r²SCAN run on triclinic Ag1 In1 Se4 Zn2 (P1, no. 1), neutral missing In atom (v_In), 32-atom supercell, elemental reference states (remark: doubtful: it includes the strain energy of another functional's geometry) finished: ΔE_f = 3.7 eV
GGA-PBEsol run on N1 Sc1, (001) thin film, thickness of about 14 Å, with substitution of the outermost Sc by Al (remark: doubtful: the gap is so narrow that the bands may be crossed or inverted) finished: calculated band gap = 0.1 eV
RPBE+D3 run on rhombohedral Ga2 S3 (R-3, no. 148), (11-20) slab, d_slab = 9.3 Å (remark: doubtful: the cells may differ in a second way, such as a distortion that only some of them made, so their differences needn't come from the stated change) finished: ionization potential (IP) = 6.2 eV
vdW-DF2 run on tetragonal Cr2 Hf1 N8 Ti5 (I4/mmm, no. 139) (remark: not the ground state; doubtful: it includes the strain energy of another functional's geometry) finished: energy of mixing ΔE_mix (reference states: Ti3CrN4 and Hf3CrN4, both in space group P4/mmm) = 9.020 meV atom⁻¹
vdW-DF run on CrSi2 (I4/mmm), Ta substituting for Cr, 1 in 9 finished: electronic density of states near the Fermi level (within about 0.4 eV) = 0.217 states/eV per atom
GGA-PBEsol run on tetragonal C5 Ta2 Ti1 W2 (I4/mmm, no. 139), (110) slab, d_slab = 6.6 Å finished: specific surface energy = 1.7 J/m²
LDA run on triclinic Al1 Ga6 In1 O12 (P1, no. 1) finished: average volume per atom = 11 A^3/atom
LDA run on Si (C2/m), (001) surface, 11.1 Å film, hydrogen-capped finished: electron affinity (EA) = 3.9 eV
LDA run on tetragonal Ag2 Ca1 Hf1 Sn4 (P4/mmm, no. 123), neutral missing Ag atom (v_Ag) (next to 4 Ca and 8 Sn), 32-atom simulation cell finished: electronic density of states near the Fermi level (within about 0.4 eV) = 0.449 states/eV per atom
GGA-PBE run on orthorhombic NiGe finished: heat of formation = -0.3 eV atom⁻¹
GGA-PBE run on trigonal Cd1 Sb2 Zr1 (P3m1, no. 156), Cu replacing Cd (Cu_Cd), doped with 16.7% copper finished: unit-cell parameter a = 4.754 Å, unit-cell parameter c = 6.057 Å, mean dopant-site bond length (CN = 4) = 2.713 Å, relative variation of the volume per atom = -2.668 %
GGA-PBEsol run on B1 KCl, (001) slab, d_slab = 18.7 Å finished: specific surface energy = 0.1 J/m² [measured: surface energy = 0.11 J/m² (single crystal, (001) face, 298 K, in air, cleavage)]